First-principles data

Formula & Case & Method & Remark & Result \\
\hline
a-HfO2 (6.7 OH/nm²) & reaction O-[C5H13O2Si]* + MoO2Cl2 → O-MoO2Cl* + [C5H13O2Si]Cl* at a full inhibitor layer of trimethoxy(propyl)silane (bound by Si(nPr)(OMe)3 + H* → SiC5H13O2* + CH4O; 2.5 per nm²), less one molecule per cell,, 1.19 nm² cell, gas at 10 Pa & transition-state theory on HSE06-D3(BJ)//r2SCAN+rVV10 & not checked against measurements; one patch of a glass that a learned potential made; the product can fall back, so it assumes a further step that takes 1 s; with estimated vibrations & log10 of the net rate per site in s⁻¹, ignoring competing reactions (250 °C) -6.8; log10 of the net rate per site in s⁻¹, ignoring competing reactions (400 °C) -6.2; log10 of the net rate per site in s⁻¹, ignoring competing reactions (550 °C) -7.5 \\
amorphous SiO2 surface of 4.1 OH/nm² carrying the O-MoO2Br* product of the MoO2Br2 step O-H* + MoO2Br2 → O-MoO2Br* + HBr & reaction MoO2Br* + H2 → MoHO2* + HBr, 1.45 nm² cell, gas at 10 Pa & transition-state theory on ωB97M-V//r2SCAN+rVV10 & not checked against measurements; no saddle was found; one patch of a glass that a learned potential made; the reference surface relaxed to a lower form; the slab has a lower form & log10 of the net rate per site in s⁻¹, ignoring competing reactions (150 °C) -10.4; log10 of the net rate per site in s⁻¹, ignoring competing reactions (250 °C) -7.8; log10 of the net rate per site in s⁻¹, ignoring competing reactions (350 °C) -6.0; log10 of the net rate per site in s⁻¹, ignoring competing reactions (450 °C) -4.7 \\
β-Si3N4(0001) with surface group densities of 6.0 nm⁻² (OH) and 6.0 nm⁻² (NH) & reaction C4H12NSi* + H2 → C4H13NSi + H* at a full inhibitor layer of bis(dimethylamino)dimethylsilane (bound by SiMe2(NMe2)2 + H* → SiC4H12N* + C2H7N; 2.0 per nm²), 1.50 nm² cell, gas at 10 Pa & transition-state theory on rev-vdW-DF2//r2SCAN+rVV10 & r2SCAN+rVV10 missed its lab check on layers' densities and losses; the slab has a lower form & log10 of the net rate per site in s⁻¹, ignoring competing reactions (150 °C) -27.4; log10 of the net rate per site in s⁻¹, ignoring competing reactions (250 °C) -21.6; log10 of the net rate per site in s⁻¹, ignoring competing reactions (350 °C) -17.7; log10 of the net rate per site in s⁻¹, ignoring competing reactions (450 °C) -14.8 \\
wurtzite CoO(0001) with 5.7 bridging OH per nm² (a model of cobalt's native oxide) & reaction C5H7O2* + H* → Hacac at a full inhibitor layer of acetylacetone (enol) (bound by Hacac + OH* → C5H7O2* + H2O; 2.8 per nm²), 1.40 nm² cell & transition-state theory on r2SCAN+rVV10 & this method missed its lab check on layers' densities and losses & log10 of the net rate per site in s⁻¹, ignoring competing reactions (150 °C) -15.6; log10 of the net rate per site in s⁻¹, ignoring competing reactions (250 °C) -9.1; log10 of the net rate per site in s⁻¹, ignoring competing reactions (350 °C) -4.7; log10 of the net rate per site in s⁻¹, ignoring competing reactions (450 °C) -1.6 \\
clean molybdenum (110) surface & reaction Ru(EtCp)2 → C14H17Ru* + H* (by C-H scission; Ru(EtCp)2 = bis(ethylcyclopentadienyl)ruthenium) at a full inhibitor layer of trimethoxy(propyl)silane (bound by Si(nPr)(OMe)3 → SiC5H13O2* + CH2O* + ½ H2; 2.0 per nm²), less one molecule per cell,, 1.54 nm² cell, gas at 10 Pa & transition-state theory on r2SCAN+rVV10 & not checked against measurements; with estimated vibrations & log10 of the net rate per site in s⁻¹, ignoring competing reactions (150 °C) 4.2; log10 of the net rate per site in s⁻¹, ignoring competing reactions (250 °C) 4.1; log10 of the net rate per site in s⁻¹, ignoring competing reactions (350 °C) 4.1 \\
a-Al2O3 (7.2 OH/nm²) & reaction [C3H4F3S]* + MoCl5 → Cl* + [C3H4F3S]MoCl4 at a full inhibitor layer of CF3C2H4SH (bound by CF3C2H4SH + OH* → C3H4SF3* + H2O; 2.7 per nm²), less one molecule per cell,, 1.11 nm² cell, gas at 10 Pa & transition-state theory on rev-vdW-DF2//r2SCAN+rVV10 & not checked against measurements; from a constrained structure, not a true saddle; one patch of a glass that a learned potential made; the products lie above the transition state; the slab has a lower form; with estimated vibrations & log10 of the net rate per site in s⁻¹, ignoring competing reactions (250 °C) 4.1; log10 of the net rate per site in s⁻¹, ignoring competing reactions (400 °C) 4.1; log10 of the net rate per site in s⁻¹, ignoring competing reactions (550 °C) 3.9 \\
clean tungsten (110) surface & reaction [C2H5O]* + MoOCl4 → Cl* + [C2H5O]MoOCl3 at a full inhibitor layer of ethanol (bound by EtOH → C2H5O* + ½ H2; 6.7 per nm²), 1.48 nm² cell, gas at 10 Pa & transition-state theory on rev-vdW-DF2//r2SCAN+rVV10 & not checked against measurements; a lower path may exist; each molecule is taken to wait as the bound ion; other bonds change too; the adsorbed precursor is ionized, so this holds only at about one per cell; with estimated vibrations & log10 of the net rate per site in s⁻¹, ignoring competing reactions (250 °C) 3.9; log10 of the net rate per site in s⁻¹, ignoring competing reactions (400 °C) 4.1; log10 of the net rate per site in s⁻¹, ignoring competing reactions (550 °C) 4.1 \\
clean copper (111) surface & reaction [C5H9O2]* + Ru(tmm)(CO)3 → [C5H9O2]Ru(tmm)(CO)2* + CO (Ru(tmm)(CO)3 = tricarbonyl(trimethylenemethane)ruthenium) at a full inhibitor layer of pivalic acid (bound by tBuCOOH → C5H9O2* + ½ H2; 3.4 per nm²), 1.48 nm² cell, gas at 10 Pa & transition-state theory on rev-vdW-DF2//r2SCAN+rVV10 & not checked against measurements; a higher saddle may lie on the way; an unconfirmed saddle; with estimated vibrations & log10 of the net rate per site in s⁻¹, ignoring competing reactions (150 °C) -31.5; log10 of the net rate per site in s⁻¹, ignoring competing reactions (250 °C) -25.6; log10 of the net rate per site in s⁻¹, ignoring competing reactions (350 °C) -21.6 \\
clean ruthenium (0001) surface & reaction Ru(EtCp)2 → C14H17Ru* + H* (by C-H scission; Ru(EtCp)2 = bis(ethylcyclopentadienyl)ruthenium) at a full inhibitor layer of hexafluoroacetylacetone (enol) (bound by Hhfac → C5HO2F6* + ½ H2; 2.5 per nm²), 1.57 nm² cell, gas at 10 Pa & transition-state theory on rev-vdW-DF2//r2SCAN+rVV10 & not checked against measurements; assumes that the H is carried off; the inhibitors move aside, over an unknown barrier; with estimated vibrations & log10 of the net rate per site in s⁻¹, ignoring competing reactions (150 °C) -3.7; log10 of the net rate per site in s⁻¹, ignoring competing reactions (250 °C) -3.4; log10 of the net rate per site in s⁻¹, ignoring competing reactions (350 °C) -3.0 \\
amorphous WO3 slab with a surface OH density of 4.1 per nm², modeling the native oxide on tungsten & reaction OH* + H2 → H* + H2O, 1.46 nm² cell, gas at 10 Pa & transition-state theory on r2SCAN+rVV10 & this method missed its lab check on barriers; an upper limit; from a constrained structure, not a true saddle; one patch of a glass that a learned potential made; with estimated vibrations & log10 of the net rate per site in s⁻¹, ignoring competing reactions (150 °C) -15.3; log10 of the net rate per site in s⁻¹, ignoring competing reactions (250 °C) -11.6; log10 of the net rate per site in s⁻¹, ignoring competing reactions (350 °C) -9.1; log10 of the net rate per site in s⁻¹, ignoring competing reactions (450 °C) -7.3 \\
bare TiN(100) & reaction MoCp2H2 → MoH2(C5H5)* + C5H5* (MoCp2H2 = bis(cyclopentadienyl)dihydridomolybdenum) at a full inhibitor layer of bis(dimethylamino)dimethylsilane (bound by SiMe2(NMe2)2 → SiC4H12N* + C2H6N*; 1.1 per nm²), less one molecule per cell,, 1.78 nm² cell, gas at 10 Pa & transition-state theory on r2SCAN+rVV10 & not checked against measurements; a spectator ligand has slipped on or left its metal; an unconfirmed saddle; its electronic state is in doubt; with estimated vibrations & log10 of the net rate per site in s⁻¹, ignoring competing reactions (150 °C) -7.0; log10 of the net rate per site in s⁻¹, ignoring competing reactions (250 °C) -3.2; log10 of the net rate per site in s⁻¹, ignoring competing reactions (350 °C) -0.5 \\